Calculated properties

Li3Ba2SrP3 (R32); PBEsol; electron effective mass 0.17 mₑ
Al2GaInO6 (R3m); r²SCAN; electron effective mass 0.33 mₑ
Cd5S3SeTe (Imm2); r²SCAN; electron effective mass 0.12 mₑ
AuHgRbS2 (Cmme); r2SCAN+SOC; electron effective mass 0.47 mₑ
Cs2Au2Zn2TeSe3 (Cm); BEEF-vdW; electron effective mass 0.29 mₑ
AgRbCl2 (P4/nmm); mBJ; electron effective mass 0.51 mₑ
Ga4Ba2Te3Se5 (Pm); r2SCAN+D4; electron effective mass 0.34 mₑ
Cs2TlIrCl6 (Fm-3m); PBEsol; electron effective mass 0.39 mₑ
Y2BiSbSe6 (Pm); r²SCAN; electron effective mass 0.62 mₑ
Bi3YS4Se2 (Pm); HSE06+D3(BJ); electron effective mass 0.29 mₑ
barium hexafluorosilicate (BaSiF6) (Fm-3m); PBEsol; electron effective mass 0.61 mₑ
scandium niobate (ScNbO4) (F-43m); PBEsol; electron effective mass 0.99 mₑ